First-principles data

We ran DFT-PBEsol on substitutional Pb on the Zr site in ZrTi2TaN4 in #10 (site fraction 1/4) and found that its substitution energy is 8.12 eV. When a (001) slab of RbAgS3 in #15 (slab thickness = 14.0 Å) is calculated with DFT (LDA), the electron affinity is 2.90 eV. When FeCo2 in C2/m is calculated with DFT-r2SCAN (remark: doubtful: it includes the strain energy of another functional's geometry), the formation energy is -0.12 eV per atom. We ran DFT-PBEsol on ordered Mg0.5Zn0.5Pd in #139 and found that its density of states within about 0.4 eV of the Fermi level is 0.253 states/eV per atom. We ran OFR2 on NbTa4Mo in #2 and found that its density of states within about 0.4 eV of the Fermi level is 1.060 states/eV per atom. When a (100) slab of GaMoO4F in #129 (slab thickness = 13.6 Å) is calculated with r²SCAN+rVV10, the ionization potential is 8.41 eV. When the (10-10) surface of Zn3S2Se in P31m (17.3 Å film) is calculated with r²SCAN+SOC, the electron affinity is 3.59 eV. We ran N12 on substitutional Nb on the Al site in D0c Pt3Al (x_Nb = 25%) (remark: doubtful: the cell's symmetry or starting geometry may have kept it from a lower structure) and found that its density of states within about 0.4 eV of the Fermi level is 0.502 states/eV per atom. When the (100) surface of TiPt2Cu in I4/mmm (5.8 Å film) is calculated with MACE-MPA-0 (machine-learned potential), the surface energy is 2.02 J/m². We ran r²SCAN+D3(BJ) on a neutral vanadium self-interstitial in W3VS5Se3 in #156 (36-atom simulation cell) (remark: doubtful) and found that its density of states within about 0.4 eV of the Fermi level is 0.242 states/eV per atom, its spin polarisation near the Fermi level is 14.93 %, its net spin moment of the cell is 1.536 μB and its largest spin moment on one atom is 1.980 μB. We ran DFT-HSE06 on a neutral As vacancy (site 3 of 3) in Ca2Pd3AuAs4 in P-4m2 (40-atom cell) and found that its density of states within about 0.4 eV of the Fermi level is 0.346 states/eV per atom. When Cl substituting for Br in Li5NBr2 in Immm (1 in 8) is calculated with DFT-HSE06, the theoretical widest gap near the Fermi level is 3.320 eV and the theoretical gap between filled and empty levels is 3.320 eV.